DFT results

Within HSE06, Bi2SiO5 (Cmc21, orthorhombic) is found to have a volume of 14.1 Å³/atom.
HfTe2 (P63mc) was studied in rVV10, where its calculated E_g equals 0.00 eV.
SrZnC2O6 (R-3, rhombohedral) (+1.5% (10-10) biaxial strain) was studied in PBEsol, where its calculated E_g (direct) equals 4.705 eV.
Within r2SCAN, Mo5Ru3 (Cmmm) is found to have a ΔE_f of 0.17 eV atom⁻¹.
SrNi2As2 (I4/mmm) was studied in HSE06 (remark: doubtful: it relaxed to a cell whose proportions differ from the given one's by over 8%), where its D(E) averaged from about 0.2 eV below to about 0.2 eV above E_F equals 0.359 states/eV per atom.
Within HSE06, Ag2InSnSb2 (R3m, rhombohedral) (remark: without LO-TO splitting) is found to have a highest-frequency Γ mode without LO–TO splitting of 133 cm-1.
Within r2SCAN, CoZn2Al6 (P-62m, hexagonal) is found to have a density of 4.405 g/cm3, a nearest-neighbor distance averaged over all atoms of 2.506 Å, an a of 6.993 Å, a c-axis length of 3.130 Å and a mean distance d_avg of the 9 nearest atoms from the Zn site of 2.685 Å.
TaTiMn4 (F-43m, cubic) was studied in PBEsol, where its D(E) averaged from about 0.2 eV below to about 0.2 eV above E_F equals 1.437 states/eV per atom, its spin polarization near the Fermi level equals -1.05 %, its isotropic shear modulus μ (Hill approximation) equals 72.65 GPa, its E_VRH equals 196.8 GPa, its C11 equals 300.0 GPa and its C12 equals 187.7 GPa.
GaPSiS (P3m1, trigonal) was studied in PET-OMat-S+D3(BJ) (machine-learned potential) (remark: without LO-TO splitting), where its highest-frequency Γ mode without LO–TO splitting equals 492 cm-1.
Within MACE-MPA-0 (machine-learned potential), Ba2Y2LiAg3 (I4mm, tetragonal) (uniaxial [001] strain of -1%) is found to have a minimum optical phonon frequency ω_min at the Γ point (imaginary modes negative) of 40.19 cm-1.
BaCoPtP2 (I-4m2, tetragonal) was studied in r2SCAN, where its volume equals 19.7 Å³/atom.
Within HSEsol, NaBi2TaO6 (R3, rhombohedral) (-1.5% (10-10) biaxial strain) is found to have a calculated E_g of 4.09 eV.